tetragonal Cr2 P1 Pt1 W1 [P4/mmm]; r2SCAN+SOC; calculated energy gap 0.00 eV
monoclinic Ge1 Mg2 O6 Si1 [Cc]; MACE-MPA-0 (machine-learned potential); average volume per atom 11.0 Å3/atom
tetragonal Au2 Bi1 In1 [P4/mmm], -2.25% uniaxial strain along [100]; WC; mean density of states in a window of roughly ±0.2 eV centred on EF 0.440 states/eV per atom
tetragonal Br2 Ge1 O2 Sn1 [P4mm]; r2SCAN+rVV10; calculated energy gap 0.00 eV